Computed values

defect complex of an oxygen vacancy and an added nitrogen atom near the a-HfO2/a-In3GaZn2O8 heterointerface, distance from interface 1 into the amorphous In3GaZn2O8: 6.4 Å by HISS (remark: one site in one model; the defect moves or rebonds away from this site; includes a wider rearrangement of the stack; its depth differs with its charge; the same calculation in HSE06 missed its lab check) -> +5/+4 trap level above the valence band edge of amorphous In3GaZn2O8 1.30 eV, +4/+2 trap level above the valence band edge of amorphous In3GaZn2O8 1.74 eV